According to RPBE, interstitial B at the Σ5 (310)[001] symmetric tilt grain boundary in fcc Cu (B at one atom per 0.20 nm² of GB, loading along the GB normal at 0 K, no Poisson relaxation, 40-site bicrystal cell, narrowest dimension 3.6 Å, GB separation 12 Å, strain from clean bicrystal length L0, σ > 0 in tension) (remark: not fully relaxed) has a normal stress at 19.5% strain of 10.0 GPa and a normal stress at 21% strain of 10.1 GPa.